| Compound | Space group | Case | Method | Remark | Surface energy [J/m²] |
|---|---|---|---|---|---|
| orthorhombic Ti3SiC | Pnma | (001) surface plane, film thickness 11.8 Å | DFT-PBEsol | - | 2.57 |
| tetragonal MoRh2O6 | P42/mnm | (001) surface plane, film thickness 18.0 Å | DFT (LDA) | doubtful: it includes the strain energy of another functional's geometry | 1.93 |
| tetragonal AlScGe | I4/mmm | (001) surface plane, film thickness 13.7 Å | DFT-r2SCAN | - | 0.95 |
| hexagonal SrAs | P-6m2 | (11-20) surface plane, film thickness 12.0 Å | r2SCAN+SOC | doubtful: it includes the strain energy of another functional's geometry | 0.85 |
| SrSeO3 | Pnma | (100) surface, 6.2 Å film | DFT-r2SCAN | - | 0.31 |
| orthorhombic Ti2ScN2 | Immm | (010) surface plane, film thickness 6.2 Å | MACE-MPA-0 (machine-learned potential) | - | 1.76 |
| rhombohedral Sc2GeTe | R3m | (11-20) surface plane, film thickness 4.0 Å | PET-OMAD-S (machine-learned potential) | - | 1.06 |
| tetragonal Ru4MoHf5 | P4/mmm | (101) surface plane, film thickness 9.5 Å | DFT-HSE06 | doubtful: it includes the strain energy of another functional's geometry | 2.90 |